[DFT-r2SCAN] Al3Ru6TaTi2 (space group #164), neutral Ru vacancy (VRu) (next to 4 Al and 4 Ti), 36-atom supercell: average outward relaxation of the first-neighbor shell around the defect = 0.005 Å, maximum host-atom displacement = 0.031 Å
[DFT-PBEsol] In3Se2S2 (space group C2/m), (001) surface, 19.9 Å film: surface energy per unit area = 0.26 J/m²
[rVV10] MoS3SeTa (space group #8): density of states within about 0.4 eV of the Fermi energy = 0.539 states/eV per atom
[DFT-HSE06] YPtAg2 (space group I4/mmm), Mg substituting for Ag, 1 in 18: energy of substitution = -0.19 eV